Relaxed structures from a DFT study of these cases:
- a Ga dangling bond (backed by three N) with Ge in place of the Ga near the interface of Si3N4 on the polar faces of GaN
- a Ga dangling bond (backed by three N) near the interface of Si3N4 on the polar faces of GaN

They can include metastable forms and reference structures, such as a clean host or a free molecule. Learned potentials proposed many of the starting structures, and made any amorphous part.

A periodic cell (Ga74GeH20N146Si50, charge +1, net moment 1 μB), relaxed in HSE06:
291
Lattice="11.4786 0 0 -0.4415 11.4701 0 -0.2932 -0.2245 23.9293" pbc="T T T"
H 7.245 10.302 0.025
N 10.161 1.232 0.446
N 0.029 6.631 0.537
N 9.183 4.405 0.683
N 6.994 1.967 0.821
N 3.84 2.715 0.836
N 0.762 3.567 0.833
N 6.13 4.982 0.758
N 2.166 8.86 0.839
N 10.538 9.638 0.792
N 4.304 11.09 0.776
N 1.686 0.434 0.868
N 3.055 5.778 0.888
N 8.305 7.359 0.929
N 5.266 8.081 0.902
N 7.417 10.403 1.013
Ga 8.74 2.501 1.249
Ga 10.134 7.841 1.348
Ga 9.23 10.973 1.318
Ga 6.529 0.271 1.449
Ga 0.402 1.684 1.359
Ga 5.691 3.176 1.406
Ga 10.951 4.877 1.41
Ga 4.754 6.263 1.413
Ga 1.779 7.032 1.363
Ga 0.84 10.183 1.394
Ga 3.378 0.903 1.452
Ga 2.582 4.083 1.462
Ga 7.844 5.563 1.452
Ga 3.917 9.34 1.494
Ga 7 8.616 1.563
N 0.354 1.746 3.342
N 8.798 2.508 3.273
N 10.967 4.836 3.336
N 10.106 7.849 3.315
N 9.219 10.94 3.302
N 6.534 0.197 3.406
N 3.478 0.95 3.407
N 5.654 3.264 3.371
N 2.57 4.002 3.409
N 7.875 5.552 3.378
N 4.817 6.32 3.388
N 1.691 7.093 3.354
N 3.91 9.367 3.416
N 0.813 10.124 3.37
N 7.004 8.615 3.469
Ga 1.684 0.454 3.976
Ga 10.089 1.239 3.987
Ga 7.013 1.998 3.951
Ga 3.903 2.736 4.023
Ga 0.802 3.515 3.99
Ga 9.21 4.271 3.976
Ga 6.103 5.033 4.016
Ga 3.025 5.81 3.971
Ga -0.052 6.605 4.012
Ga 8.351 7.336 4.014
Ga 2.123 8.864 4.019
Ga 10.529 9.649 3.974
Ga 7.456 10.429 4.007
Ga 5.23 8.086 4.056
Ga 4.345 11.159 4.055
N 7.009 1.989 5.934
N 9.214 4.277 5.935
N 3.023 5.809 5.946
N 10.527 9.65 5.942
N 1.69 0.459 5.961
N 10.091 1.225 5.96
N 3.904 2.745 5.98
N 0.81 3.516 5.955
N 6.116 5.035 5.963
N -0.066 6.587 5.964
N 8.344 7.347 5.96
N 5.227 8.099 5.995
N 2.131 8.878 5.974
N 7.455 10.417 5.965
N 4.344 11.162 6.004
Ga 6.561 0.211 6.595
Ga 3.449 0.968 6.612
Ga 0.38 1.734 6.595
Ga 8.763 2.495 6.579
Ga 5.676 3.247 6.585
Ga 2.582 4.029 6.585
Ga 10.977 4.795 6.578
Ga 7.883 5.556 6.558
Ga 4.785 6.303 6.593
Ga 1.714 7.088 6.587
Ga 10.102 7.88 6.597
Ga 7.004 8.627 6.574
Ga 3.896 9.373 6.609
Ga 0.809 10.152 6.61
Ga 9.215 10.913 6.607
N 8.766 2.496 8.549
N 5.671 3.238 8.544
N 10.991 4.795 8.541
N 7.882 5.567 8.501
N 4.79 6.292 8.547
N 1.718 7.093 8.535
N 6.999 8.632 8.524
N 6.548 0.197 8.566
N 3.445 0.97 8.582
N 0.389 1.734 8.587
N 2.582 4.023 8.556
N 10.11 7.908 8.554
N 3.892 9.361 8.554
N 0.815 10.154 8.598
N 9.217 10.916 8.585
Ga 9.204 4.306 9.121
Ga -0.051 6.607 9.131
Ga 8.334 7.356 9.117
Ga 5.235 8.085 9.137
Ga 1.703 0.45 9.239
Ga 10.095 1.231 9.169
Ga 6.994 1.98 9.182
Ga 3.904 2.755 9.209
Ga 0.835 3.522 9.183
Ga 6.129 5.021 9.152
Ga 3.017 5.808 9.191
Ga 2.136 8.863 9.217
Ga 7.441 10.4 9.188
Ga 4.32 11.142 9.174
Ga 10.546 9.677 9.284
N 9.203 4.338 11.049
N 8.345 7.377 11.034
N 6.144 4.983 11.107
N 3.001 5.801 11.141
N -0.054 6.626 11.054
N 5.244 8.051 11.077
N 4.266 11.099 11.116
N 10.133 1.254 11.171
N 7.011 1.959 11.156
N 3.905 2.756 11.169
N 0.826 3.492 11.231
N 2.14 8.846 11.179
N 7.437 10.405 11.165
N 1.67 0.468 11.282
N 10.555 9.74 11.328
Ga 6.473 0.159 11.72
Ga 8.771 2.578 11.703
Ga 10.948 4.877 11.655
Ga 7.869 5.626 11.717
Ga 4.801 6.252 11.705
Ga 10.088 7.885 11.734
Ga 6.999 8.585 11.705
Ge 0.372 1.738 11.836
Ga 5.679 3.218 11.777
Ga 1.676 7.055 11.818
Ga 3.93 9.281 11.754
Ga 3.503 0.974 11.874
Ga 2.637 4.057 11.927
Ga 9.13 10.977 11.896
Ga 0.914 10.077 12.036
H 3.675 1.097 13.45
N 8.982 2.938 13.546
N 6.11 0.025 13.553
N 10.806 5.191 13.582
N 8.091 5.762 13.629
N 5.018 6.091 13.599
N 9.994 7.805 13.627
N 6.984 8.268 13.591
N 1.398 7.129 13.735
N 4.056 8.674 13.741
N 2.954 4.276 13.795
N 9.037 -0.011 13.936
N 5.58 3.123 13.874
H -0.01 4.522 14.005
N 1.56 9.808 13.956
H 6.547 3.383 14.096
Si 9.166 4.567 14.078
H 4.262 9.603 14.134
Si 8.399 7.406 14.154
Si 5.495 7.6 14.195
Si -0.218 6.831 14.267
Si 4.556 4.643 14.362
H 0.49 2.598 14.5
Si 2.384 8.33 14.484
H 9.324 10.963 14.502
Si 5.627 1.341 14.606
Si 6.963 11.175 14.622
Si 8.85 1.713 14.72
N 0.561 3.386 15.135
N 7.278 1.372 15.29
Si 2.182 3.909 15.268
Si 0.894 10.589 15.255
N 1.512 0.804 15.473
N 9.213 4.31 15.739
N 10.674 10.635 15.68
N 3.367 2.736 15.835
N 4.663 0.466 15.899
N 10.119 1.827 15.898
N 5.692 7.644 15.902
N 8.466 7.849 15.855
N 6.59 10.17 15.922
N -0.393 6.777 16.01
N 4.697 4.825 16.088
Si 10.625 3.451 16.169
N 2.801 8.038 16.168
Si -0.098 0.789 16.293
Si 3.018 1.174 16.265
H 9.043 5.089 16.361
N 1.945 5.25 16.391
Si 7.036 8.582 16.44
Si 9.803 7.572 16.899
Si 4.376 7.923 16.9
N 1.295 10.034 16.889
Si 5.275 10.862 16.921
Si 4.527 3.333 16.983
H 6.422 2.058 17.079
Si 3.438 5.389 17.203
Si 0.491 5.745 17.154
Si -0.359 10.185 17.303
N 4.244 9.573 17.514
N 11.077 4.204 17.607
Si 2.513 9.162 17.599
N 5.68 2.349 17.718
H 6.815 6.042 17.839
N 2.576 1.353 17.906
N 10.306 8.902 17.936
N -0.14 0.303 18.003
N 9.403 6.419 18.087
N 4.058 6.694 18.097
N 7.082 8.765 18.15
N 6.839 0.116 18.172
N 3.488 3.996 18.195
H 2.059 0.603 18.336
N 0.605 6.742 18.581
H 8.719 2.141 18.733
Si 7.931 5.983 18.798
Si 2.674 2.718 18.935
Si 7.365 10.358 18.878
Si 10.065 3.883 19.049
N 9.658 2.202 19.11
Si 5.888 1.273 19.155
N 8.36 4.419 19.34
N 2.108 8.842 19.326
Si 10.367 0.677 19.422
Si 10.571 6.506 19.375
N 8.978 10.667 19.491
Si 10.106 9.29 19.637
Si 6.503 8.118 19.717
Si 4.278 6.27 19.822
Si 1.604 7.259 19.933
N 4.977 -0.083 19.95
N 1.313 3.023 19.97
N 3.838 2.271 20.093
N 10.938 4.97 20.07
N 5.427 4.894 20.17
N 7.499 6.852 20.245
N 2.566 5.855 20.265
N 9.894 7.766 20.314
N 4.896 7.918 20.264
N 6.642 9.746 20.315
N 6.404 2.472 20.362
Si 7.112 4.039 20.437
N 2.14 0.315 20.495
Si 1.132 4.652 20.612
N -0.026 9.884 20.581
Si 1.719 10.058 20.572
Si 3.774 0.718 20.797
Si 4.899 3.353 20.751
Si 4.783 9.731 20.8
N 10.992 0.928 21.137
Si 1.133 1.594 21.053
H -0.384 10.695 21.1
N 0.695 7.355 21.54
Si 8.691 7.364 21.468
H 0.15 8.214 21.491
N 3.14 9.883 21.664
Si 7.263 10.084 21.915
N 8.373 0.271 22.151
N 7.362 4.298 22.173
N 0.775 4.824 22.319
N 8.199 8.733 22.32
N 4.514 3.624 22.406
N 9.546 6.019 22.357
N 5.53 10.14 22.398
H 7.567 0.818 22.472
N 4.072 0.932 22.471
Si 9.808 1.251 22.505
N 1.675 2.294 22.538
N 10.121 3.026 22.524
H 5.482 6.111 22.557
Si -0.167 6.228 22.639
Si 8.969 4.39 22.836
Si 5.783 4.715 22.935
Si 3.426 2.399 23.044
Si 0.379 3.347 23.04
Si 4.054 10.823 22.954
H 1.929 8.639 23.748
H 10.177 9.398 23.703
H 7.961 7.296 23.85
H 5.014 7.912 23.813

A periodic cell (Ga74GeH20N146Si50), relaxed in HSE06:
291
Lattice="11.4786 0 0 -0.4415 11.4701 0 -0.2932 -0.2245 23.9293" pbc="T T T"
H 7.248 10.301 0.025
N 10.162 1.232 0.445
N 0.031 6.631 0.537
N 9.184 4.406 0.682
N 6.995 1.965 0.817
N 3.841 2.715 0.835
N 0.764 3.567 0.832
N 6.133 4.981 0.76
N 2.168 8.859 0.839
N 10.54 9.637 0.792
N 4.306 11.088 0.776
N 1.687 0.433 0.861
N 3.057 5.778 0.884
N 8.307 7.359 0.93
N 5.267 8.08 0.902
N 7.419 10.403 1.012
Ga 8.741 2.501 1.253
Ga 9.233 10.973 1.322
Ga 0.405 1.683 1.36
Ga 5.693 3.174 1.409
Ga 10.953 4.876 1.413
Ga 4.755 6.262 1.418
Ga 1.781 7.031 1.367
Ga 10.136 7.841 1.353
Ga 0.842 10.184 1.396
Ga 6.531 0.271 1.452
Ga 3.378 0.903 1.454
Ga 2.584 4.084 1.465
Ga 7.847 5.563 1.456
Ga 3.918 9.339 1.497
Ga 7.001 8.616 1.566
N 0.356 1.745 3.338
N 8.799 2.507 3.271
N 10.968 4.835 3.335
N 10.107 7.849 3.316
N 9.221 10.94 3.301
N 6.535 0.196 3.406
N 3.478 0.949 3.405
N 5.656 3.263 3.371
N 2.572 4.002 3.408
N 7.877 5.551 3.378
N 4.818 6.319 3.388
N 1.692 7.092 3.354
N 3.911 9.366 3.416
N 0.815 10.124 3.368
N 7.005 8.615 3.469
Ga 1.684 0.454 3.984
Ga 10.092 1.239 3.993
Ga 7.015 1.998 3.959
Ga 3.903 2.735 4.029
Ga 0.804 3.513 3.996
Ga 9.213 4.27 3.982
Ga 6.105 5.031 4.022
Ga 3.026 5.808 3.98
Ga -0.051 6.603 4.018
Ga 8.353 7.336 4.019
Ga 2.123 8.863 4.026
Ga 10.531 9.649 3.982
Ga 7.458 10.43 4.013
Ga 5.231 8.085 4.061
Ga 4.346 11.16 4.06
N 7.011 1.989 5.934
N 9.216 4.276 5.935
N 3.023 5.808 5.947
N 10.529 9.65 5.942
N 1.69 0.459 5.958
N 10.094 1.225 5.955
N 3.904 2.744 5.98
N 0.811 3.514 5.951
N 6.117 5.035 5.964
N -0.065 6.585 5.964
N 8.345 7.345 5.961
N 5.229 8.098 5.995
N 2.131 8.878 5.974
N 7.457 10.417 5.965
N 4.344 11.162 6.004
Ga 6.561 0.211 6.602
Ga 3.445 0.968 6.625
Ga 0.382 1.734 6.615
Ga 8.767 2.493 6.591
Ga 5.676 3.245 6.593
Ga 2.579 4.026 6.598
Ga 10.981 4.79 6.591
Ga 7.886 5.554 6.566
Ga 4.785 6.301 6.601
Ga 1.714 7.087 6.595
Ga 10.105 7.879 6.604
Ga 7.006 8.627 6.58
Ga 3.896 9.373 6.615
Ga 0.81 10.156 6.624
Ga 9.219 10.916 6.618
N 8.769 2.495 8.547
N 5.672 3.237 8.545
N 10.994 4.791 8.542
N 7.883 5.566 8.504
N 4.79 6.291 8.549
N 1.718 7.092 8.538
N 6.999 8.631 8.525
N 6.548 0.196 8.565
N 3.442 0.969 8.582
N 0.392 1.732 8.58
N 2.58 4.02 8.557
N 10.111 7.905 8.554
N 3.893 9.359 8.555
N 0.817 10.157 8.597
N 9.22 10.918 8.583
Ga 9.209 4.302 9.13
Ga -0.052 6.6 9.139
Ga 8.336 7.356 9.123
Ga 5.236 8.085 9.143
Ga 10.11 1.236 9.211
Ga 7 1.98 9.189
Ga 3.9 2.753 9.215
Ga 0.835 3.507 9.238
Ga 6.13 5.018 9.158
Ga 3.013 5.801 9.199
Ga 2.133 8.865 9.222
Ga 7.447 10.402 9.192
Ga 4.317 11.145 9.178
Ga 1.695 0.458 9.29
Ga 10.548 9.68 9.287
N 8.345 7.377 11.038
N 9.203 4.339 11.055
N 6.144 4.983 11.109
N 3.004 5.802 11.146
N -0.058 6.629 11.06
N 5.247 8.049 11.081
N 4.273 11.096 11.117
N 10.126 1.257 11.163
N 7.007 1.96 11.158
N 3.903 2.758 11.171
N 0.826 3.499 11.225
N 2.142 8.841 11.181
N 7.437 10.401 11.164
N 1.682 0.463 11.276
N 10.555 9.738 11.321
Ga 6.476 0.159 11.718
Ga 8.789 2.563 11.7
Ga 10.968 4.858 11.651
Ga 7.875 5.621 11.716
Ga 4.799 6.249 11.707
Ga 10.092 7.891 11.734
Ga 7.001 8.588 11.707
Ga 5.674 3.216 11.775
Ga 1.674 7.054 11.816
Ga 3.93 9.282 11.75
Ga 3.483 0.97 11.862
Ga 2.605 4.048 11.919
Ga 9.139 11.005 11.87
Ga 0.923 10.11 12.012
Ge 0.363 1.727 12.12
H 3.744 1.116 13.446
N 6.106 0.006 13.551
N 8.942 2.947 13.552
N 10.799 5.191 13.585
N 8.086 5.768 13.632
N 5.015 6.089 13.602
N 9.994 7.808 13.63
N 6.981 8.27 13.595
N 1.396 7.127 13.739
N 4.056 8.67 13.743
N 2.948 4.272 13.797
N 9.024 -0.004 13.94
N 5.576 3.124 13.871
H -0.015 4.527 14.009
N 1.565 9.809 13.958
H 6.544 3.376 14.094
Si 9.157 4.568 14.078
H 4.263 9.602 14.129
Si 8.399 7.408 14.151
Si 5.493 7.597 14.193
Si -0.221 6.828 14.263
H 0.456 2.648 14.436
Si 4.55 4.637 14.358
Si 2.38 8.332 14.48
H 9.32 10.972 14.491
Si 5.603 1.331 14.584
Si 6.958 11.177 14.623
Si 8.837 1.713 14.715
N 0.555 3.379 15.147
N 7.258 1.37 15.287
Si 2.174 3.899 15.265
Si 0.896 10.591 15.252
N 1.52 0.798 15.499
N 9.211 4.318 15.742
N 10.674 10.64 15.676
N 3.367 2.733 15.843
N 4.657 0.459 15.902
N 10.102 1.828 15.906
N 5.691 7.641 15.904
N 8.466 7.85 15.857
N 6.587 10.168 15.926
N -0.393 6.778 16.012
N 4.698 4.823 16.088
Si 10.619 3.45 16.166
N 2.802 8.035 16.169
Si -0.097 0.798 16.277
Si 3.02 1.171 16.275
H 9.053 5.103 16.358
N 1.944 5.243 16.398
Si 7.035 8.581 16.436
Si 9.804 7.575 16.896
Si 4.374 7.921 16.899
N 1.289 10.023 16.892
Si 5.271 10.86 16.916
Si 4.529 3.332 16.981
H 6.409 2.042 17.064
Si 3.439 5.386 17.201
Si 0.49 5.742 17.151
Si -0.363 10.192 17.296
N 4.244 9.571 17.52
N 11.069 4.204 17.608
Si 2.51 9.158 17.595
N 5.682 2.345 17.716
H 6.811 6.046 17.842
N 2.586 1.35 17.92
N 10.303 8.907 17.934
N -0.143 0.308 18
N 9.401 6.424 18.088
N 4.058 6.691 18.098
N 6.842 0.114 18.172
N 3.495 3.996 18.201
N 7.082 8.763 18.15
H 2.042 0.609 18.333
N 0.603 6.74 18.583
H 8.737 2.137 18.686
Si 7.93 5.986 18.797
Si 2.675 2.72 18.937
Si 7.366 10.356 18.875
Si 10.063 3.884 19.046
N 9.652 2.203 19.118
Si 5.898 1.272 19.15
N 8.357 4.421 19.338
N 2.109 8.84 19.329
Si 10.367 0.679 19.417
Si 10.569 6.507 19.373
N 8.978 10.668 19.494
Si 10.108 9.291 19.634
Si 6.503 8.119 19.715
Si 4.276 6.27 19.819
Si 1.603 7.259 19.932
N 4.979 -0.076 19.952
N 1.306 3.024 19.968
N 3.823 2.281 20.113
N 10.933 4.971 20.072
N 5.427 4.897 20.174
N 7.499 6.854 20.246
N 2.564 5.855 20.267
N 9.896 7.768 20.314
N 4.896 7.919 20.265
N 6.641 9.747 20.314
N 6.4 2.474 20.36
Si 7.112 4.04 20.435
N 2.141 0.314 20.502
Si 1.128 4.652 20.61
N -0.025 9.885 20.582
Si 1.72 10.057 20.571
Si 3.775 0.723 20.799
Si 4.898 3.357 20.753
Si 4.784 9.734 20.798
N 10.992 0.93 21.136
Si 1.133 1.596 21.052
H -0.383 10.697 21.097
N 0.695 7.356 21.543
Si 8.692 7.366 21.466
H 0.15 8.215 21.493
N 3.142 9.883 21.665
Si 7.263 10.085 21.913
N 8.373 0.271 22.154
N 7.364 4.297 22.172
N 0.773 4.824 22.319
N 8.2 8.734 22.32
N 4.519 3.625 22.411
N 9.546 6.02 22.358
N 5.532 10.141 22.398
H 7.571 0.814 22.489
N 4.074 0.932 22.473
Si 9.809 1.251 22.505
N 1.677 2.297 22.537
N 10.123 3.027 22.524
H 5.487 6.111 22.56
Si -0.167 6.23 22.64
Si 8.97 4.391 22.836
Si 5.786 4.714 22.938
Si 3.428 2.4 23.044
Si 0.38 3.348 23.04
Si 4.055 10.823 22.954
H 1.93 8.637 23.748
H 10.178 9.397 23.703
H 5.015 7.91 23.814
H 7.964 7.295 23.85
